PET-MAD-S 1.6 (machine-learned potential) gives the V_Ca^0 defect in Ca2MgZn4Ge3 [P-4m2, tetragonal] (relative to the pure elements, supercell of 30 atoms) an energy of formation of 2.5 eV.
MS-B86bl predicts that the Zr_Ni^0 defect in ZrNiSi [Pnma, orthorhombic] (relative to the pure elements, supercell of 24 atoms) (remark: doubtful: it includes the strain energy of another functional's geometry) has an energy of formation of 2.7 eV.
DFT (PBEsol) predicts that a neutral Ga vacancy (site 1 of 4) in Ga7Al3 [P-1] (30-atom cell, Ga-rich) has an energy of formation of 0.2 eV.
PET-MAD-S 1.6 (machine-learned potential) predicts that the V_Se^0 defect (next to 4 Pb and 2 Sn) in Pb2SnSeTe2 [P1, triclinic] (relative to the pure elements, supercell of 24 atoms) has an energy of formation of 2.5 eV.
BEEF-vdW predicts that the V_Sc^0 defect (site 1 of 2) in Y2Sc4InN7 [C2/m, monoclinic] (relative to the pure elements, supercell of 42 atoms) (remark: doubtful: it includes the strain energy of another functional's geometry) has an energy of formation of 8.9 eV.
r2SCAN+SOC gives the In_Al^0 defect (site 1 of 3) in ordered In0.25Al0.75N [P21, monoclinic] (relative to the pure elements, supercell of 32 atoms) (remark: doubtful: it includes the strain energy of another functional's geometry) an energy of formation of 3.3 eV.
DFT (PBEsol) gives the V_N^0 defect (next to 3 Al, 2 Sc and 1 Y) in YSc3Al2N6 [C2/m, monoclinic] (relative to the pure elements, supercell of 36 atoms) an energy of formation of 3.2 eV.
SG4 gives a neutral Ga vacancy in Zr4AuGaN2 [P-6m2] (32-atom cell, from the pure elements) (remark: doubtful: it includes the strain energy of another functional's geometry) an energy of formation of 3.2 eV.
rev-vdW-DF2 predicts that the Pt_Hf^0 defect in Hf2V3Pt [R-3m, rhombohedral] (relative to the pure elements, supercell of 24 atoms) (remark: doubtful: it includes the strain energy of another functional's geometry) has an energy of formation of 0.4 eV.
MACE-MPA-0 (machine-learned potential) predicts that the Zn_i^0 defect in PdNiZn5 [P4/mmm, tetragonal] (relative to the pure elements, supercell of 28 atoms) (remark: doubtful: it relaxed to a cell whose proportions differ from the given one's by over 8%) has an energy of formation of -0.5 eV.
vdW-DF2 gives the V_N^0 defect (next to 1 Mo and 5 W) in ordered W0.75Mo0.25N [Pmn21, orthorhombic] (relative to the pure elements, supercell of 32 atoms) (remark: doubtful: it includes the strain energy of another functional's geometry) an energy of formation of -0.6 eV.
MACE-MPA-0 (machine-learned potential) gives the Pd_Zn^0 defect in ordered Mg0.5Zn0.5Pd [P4/mmm, tetragonal] (relative to the pure elements, supercell of 32 atoms) (remark: doubtful: it relaxed to a cell whose proportions differ from the given one's by over 8%) an energy of formation of 0.7 eV.
hybrid DFT (HSE06) predicts that a neutral Au-on-Y antisite (4-fold site) in Y5Rh2Au [Fmmm] (32-atom cell, from the pure elements) (remark: doubtful: it includes the strain energy of another functional's geometry) has an energy of formation of -0.9 eV.
PET-OMat-S (machine-learned potential) gives the V_Al^0 defect (site 2 of 2) in InGaAl2P4 [R3m, rhombohedral] (relative to the pure elements, supercell of 32 atoms) an energy of formation of 4.7 eV.
r2SCAN+D4 predicts that a neutral Se vacancy (site 2 of 2) in Zn2SSe [Pmc21] (32-atom cell, from the pure elements) has an energy of formation of 3.6 eV.
DFT (PBEsol) gives the H_i^0 defect in Y2RuNiGa4 [Amm2, orthorhombic] (relative to the pure elements, supercell of 32 atoms) an energy of formation of -0.3 eV.
DFT (PBEsol) predicts that the H_i^0 defect in Sc6ZnBi2 [P-62m, hexagonal] (relative to the pure elements, supercell of 27 atoms) has an energy of formation of -1.1 eV.
PET-OMat-S (machine-learned potential) gives the Ga_Li^0 defect in LiRh4GaO8 [F-43m, cubic] (relative to the pure elements, supercell of 56 atoms) an energy of formation of 2.2 eV.
r2SCAN+SOC gives the V_Zn^0 defect (next to 10 Zn) in SrAuZn11 [P-1, triclinic] (relative to the pure elements, supercell of 26 atoms) (remark: doubtful: it includes the strain energy of another functional's geometry) an energy of formation of 0.8 eV.
MACE-MPA-0 (machine-learned potential) predicts that the V_O^0 defect in Sr3AlO [Pm-3m, cubic] (relative to the pure elements, supercell of 40 atoms) has an energy of formation of 6.2 eV.
SOGGA11 predicts that the V_O^0 defect in ordered Mg0.75Zn0.25O [P-43m, cubic] (relative to the pure elements, supercell of 32 atoms) has an energy of formation of 4.3 eV.
SG4 gives a neutral Al vacancy (site 4 of 4) in YZr3Al8 [R3m] (36-atom cell, from the pure elements) (remark: doubtful: it includes the strain energy of another functional's geometry) an energy of formation of 2.2 eV.
r2SCAN+D3(BJ)-ATM predicts that a neutral Cl-on-Ge antisite in Y2GeCl2 [R-3m] (35-atom cell, from the pure elements) has an energy of formation of -1.3 eV.
r2SCAN+rVV10 gives the Li_i^0 defect in TaW2MoSe8 [P-6m2, hexagonal] (relative to the pure elements, supercell of 36 atoms) an energy of formation of -0.6 eV.
hybrid DFT (HSE06) gives the As_Sb^0 defect in Ga4PAs2Sb [P-42m, tetragonal] (relative to the pure elements, supercell of 32 atoms) an energy of formation of -0.7 eV.
DFT (PBEsol) gives the V_Pd^0 defect (site 4 of 5) in MgPd14In [P4/mmm, tetragonal] (relative to the pure elements, supercell of 32 atoms) an energy of formation of 1.2 eV.
DFT (PBEsol) predicts that the Zn_Mg^0 defect (12-fold site) in Mg2ScZn [P4mm, tetragonal] (relative to the pure elements, supercell of 32 atoms) has an energy of formation of -0.1 eV.
PET-MAD-S 1.6 (machine-learned potential) gives the Se_Sn^0 defect (site 2 of 2) in TiSn2PtSe8 [P2/m, monoclinic] (relative to the pure elements, supercell of 24 atoms) (remark: doubtful: it includes the strain energy of another functional's geometry) an energy of formation of 1.9 eV.
DFT (r2SCAN) gives the Ge_Ta^0 defect (6-fold site) in Ti3Ta3Ge4 [C2, monoclinic] (relative to the pure elements, supercell of 30 atoms) an energy of formation of 3.4 eV.
r2SCAN+SOC gives the V_In^0 defect in SrAgIn2 [Cmcm, orthorhombic] (relative to the pure elements, supercell of 32 atoms) (remark: doubtful: it includes the strain energy of another functional's geometry) an energy of formation of 1.2 eV.
SCAN+rVV10 gives the V_As^0 defect (site 1 of 4) in In3PAs2 [P3m1, trigonal] (relative to the pure elements, supercell of 48 atoms) (remark: doubtful: it includes the strain energy of another functional's geometry) an energy of formation of 2.6 eV.
r2SCAN+rVV10 gives the H_i^0 defect in TiCoNi2Al4 [P4/mmm, tetragonal] (relative to the pure elements, supercell of 32 atoms) (remark: doubtful: it includes the strain energy of another functional's geometry) an energy of formation of 0.1 eV.